Simulation summary

Crystal; Case; Method; Remark; Transition level above valence band of In0.5Ga0.5As (0/-1) [eV]; Transition level below conduction band of In0.5Ga0.5As (0/-1) [eV]; Transition level above valence band of amorphous Al2O3 (0/-1) [eV]; Transition level below conduction band of amorphous Al2O3 (0/-1) [eV]
near-interface V_In at the cation-terminated In0.5Ga0.5As(001)/Al2O3 interface; 6.4 Å into the In0.5Ga0.5As from interface 2, the lower cation-terminated (001) face of In0.5Ga0.5As against Al2O3, at a site bonded to 4 As; HSE06; "one site in one model; a metastable level; the defect moves or rebonds away from this site; this method missed its lab check"; 0.30; 0.22; 2.19; 3.24